Si₆C₅Ge (space group P1), neutral Si-site vacancy (V_Si) (site 4 of 6), periodic cell with 24 atoms
functional: DFT (LDA)
density of states within about 0.4 eV of the Fermi energy: 0.152 states/eV per atom

HfTaMoNb₂C₅ (space group Imm2)
functional: LDA (VWN)
density of states within about 0.4 eV of the Fermi energy: 0.379 states/eV per atom

IrWO5 (space group Amm2), neutral W vacancy, 28-atom cell
functional: DFT-r2SCAN
density of states within about 0.4 eV of the Fermi energy: 0.450 states/eV per atom

Ca₃ZnCu₂O₆ (space group P2/m), neutral Zn antisite on the Cu site (Zn_Cu), periodic cell with 24 atoms
functional: DFT-r2SCAN
density of states within about 0.4 eV of the Fermi energy: 0.130 states/eV per atom

ordered Sc₂In₀.₅Ga₀.₅ (space group P-6m2)
functional: DFT-PBE
remark: doubtful
density of states within about 0.4 eV of the Fermi energy: 1.091 states/eV per atom

VFe₂Sn (space group Fm-3m)
functional: MS2
remark: not the ground state
density of states within about 0.4 eV of the Fermi energy: 0.698 states/eV per atom
spin polarisation near the Fermi level: 66.69 %
maximum site-projected spin moment: 0.693 Bohr magnetons

ordered TiSi₀.₈₇₅Ge₀.₁₂₅ (space group P2/m), Al incorporated on the Si sublattice (Al_Si) (site 5 of 5), 1 in every 14 substituted
functional: DFT-PBEsol
density of states within about 0.4 eV of the Fermi energy: 0.599 states/eV per atom

TiNiCd (space group P-62m), Au incorporated on the Ni sublattice (Au_Ni) (next to 3 Cd, 2 Ni and 6 Ti), 11.1% Au doping
functional: DFT-r2SCAN
density of states within about 0.4 eV of the Fermi energy: 0.890 states/eV per atom

CoNiSi₄ (space group P4/nmm), Ge incorporated on the Si sublattice (Ge_Si) (next to 2 Co, 2 Ni and 6 Si), 1 in every 32 substituted
functional: DFT-PBEsol
density of states within about 0.4 eV of the Fermi energy: 0.198 states/eV per atom

SnGe (space group F-43m)
functional: PW91
density of states within about 0.4 eV of the Fermi energy: 0.050 states/eV per atom

Ca₃Hg₃AsP₂ (space group P-6)
functional: DFT-PBEsol
density of states within about 0.4 eV of the Fermi energy: 0.383 states/eV per atom

Cr₃NiSb₄ (space group P-3m1)
functional: r2SCAN+rVV10
density of states within about 0.4 eV of the Fermi energy: 0.424 states/eV per atom
spin polarisation near the Fermi level: 24.52 %
maximum site-projected spin moment: 3.398 Bohr magnetons

TiW (space group P2₁/m), neutral W-site vacancy (V_W), periodic cell with 32 atoms
functional: DFT-PBEsol
density of states within about 0.4 eV of the Fermi energy: 1.217 states/eV per atom

PdPb₂ (space group I4/mcm), Pt incorporated on the Pd sublattice (Pt_Pd), 12.5% Pt doping
functional: DFT-PBEsol
density of states within about 0.4 eV of the Fermi energy: 0.452 states/eV per atom

PtPd₃Ge₂Si₂ (space group Pm), Pb incorporated on the Ge sublattice (Pb_Ge) (site 1 of 2), 25% Pb doping
functional: DFT (LDA)
density of states within about 0.4 eV of the Fermi energy: 0.275 states/eV per atom

CuZnO₂ (space group P3m1)
functional: DFT (LDA)
density of states within about 0.4 eV of the Fermi energy: 0.757 states/eV per atom